{"compound": "NbVO5", "space_group": "Cm", "system": "(010) surface, 3.7 Å film", "method": "DFT (PBE)", "electron affinity [eV]": 4.4}
{"compound": "monoclinic ordered InSb₀.₅As₀.₅(0 1 0) slab", "space_group": "Cm", "system": "20.1 Å slab", "method": "r2SCAN meta-GGA", "electron affinity [eV]": 4.2}
{"compound": "orthorhombic Li2 O3 Si1(1 1 0) slab", "space_group": "Cmc2₁", "system": "9.2 Å slab", "method": "DFT (PBE)", "electron affinity [eV]": 2.5}
{"compound": "monoclinic Bi2 Sb2 Se3 Te3", "space_group": "Pm", "system": "two-dimensional crystal, 2 ML", "method": "PBE+D3(BJ)", "remark": "doubtful", "electron affinity [eV]": 4.3}
{"compound": "tetragonal Al1 Ga2 Sb3(1 0 0) slab", "space_group": "I4̄m2", "system": "4.4 Å slab", "method": "DFT (PBE)", "electron affinity [eV]": 3.9}
{"compound": "β-GaS", "system": "two-dimensional crystal, 3 ML", "method": "optB88-vdW", "electron affinity [eV]": 4.0}
{"compound": "rhombohedral As2 Ga4 In1 P3(112̄0) slab", "space_group": "R3m", "system": "6.0 Å slab", "method": "rev-vdW-DF2", "electron affinity [eV]": 4.8}
{"compound": "trigonal As1 Ga1 P1 Tl1(112̄0) slab", "space_group": "P3m1", "system": "10.2 Å slab", "method": "DFT (PBEsol)", "electron affinity [eV]": 4.3}
{"compound": "chalcopyrite CdSnP₂(1 1 0) slab", "space_group": "I4̄2d", "system": "6.3 Å slab", "experiment": "CdSnP2 (chalcopyrite, I-42d): electron affinity 4.41 eV", "method": "r2SCAN meta-GGA", "electron affinity [eV]": 4.7}
{"compound": "rhombohedral In1 N1 P1 Sc1(112̄0) slab", "space_group": "R3m", "system": "5.6 Å slab", "method": "DFT (PBEsol)", "electron affinity [eV]": 3.9}
{"compound": "InGa5Te6", "space_group": "Cm", "system": "sheet, 2 layers", "method": "PBE+D3(BJ)", "electron affinity [eV]": 3.7}
{"compound": "Bi4SSe3Te2", "space_group": "C2/m", "system": "sheet, 1 layer", "method": "PBE+D4", "electron affinity [eV]": 4.5}
{"compound": "byströmite (MgSb₂O₆)", "system": "(1 0 0) facet, 7.0 Å slab", "method": "r²SCAN+D4", "electron affinity [eV]": 6.2}
{"compound": "trigonal ordered In₀.₅Ga₀.₅Se", "space_group": "P3m1", "system": "two-dimensional crystal, 1L", "method": "DFT-LDA", "remark": "doubtful", "electron affinity [eV]": 4.5}
{"compound": "molysite (FeCl3)", "space_group": "R-3", "system": "sheet, 3 layers", "method": "rVV10", "remark": "not the ground state", "electron affinity [eV]": 6.9}
{"compound": "thortveitite-type In2Ge2O7", "space_group": "C2/m", "system": "(110) surface, 5.2 Å film", "method": "DFT (PBEsol)", "electron affinity [eV]": 5.8}